{"compound": "orthorhombic BiSbSe3", "space_group": "Pnma", "method": "r²SCAN+rVV10", "modulus of rigidity (G) [GPa]": 15, "E-modulus [GPa]": 39}
{"compound": "orthorhombic Ag2SnSe2S", "space_group": "Cmc2_1", "method": "the study of doping limits (r²SCAN, against HSE06's band edges)", "E_pin(p-type) − E_VBM [eV]": -0.08}
{"compound": "CuPS", "space_group": "Pnma", "method": "r²SCAN", "ρ [g/cm^3]": 4.05, "energy above the convex hull of competing phases [meV per atom]": 3, "cohesive energy per atom [eV/atom]": 3.71, "Fermi-level density of states [per eV per atom]": 0.04}
{"compound": "triclinic Ag2CdSnSe3S", "space_group": "P1", "method": "r²SCAN+rVV10", "volume [Å3/atom]": 26.4}
{"compound": "Mg4HgS5", "space_group": "Cmc21", "method": "HSE06", "magnetization M [μ_B/atom]": 0.00}
{"compound": "Er3Cu3Sb4", "space_group": "I-43d", "system": "(211) surface", "method": "r²SCAN+rVV10", "remark": "may be polar", "surface energy [J/m2]": 1.31}
{"compound": "hexagonal copper gold gallium oxide (CuAuGa2O4)", "space_group": "P-6m2", "method": "DD-r²SCANH with spin-orbit coupling", "DD-r²SCANH direct–fundamental gap difference E_g,dir − E_g [eV]": 1.33}
{"compound": "triclinic barium indium iridium oxide (Ba5InIr4O18)", "space_group": "P1", "method": "r²SCAN", "ρ [g/cm^3]": 7.21, "energy above the convex hull of competing phases [meV per atom]": 79, "cohesive energy per atom [eV/atom]": 5.04}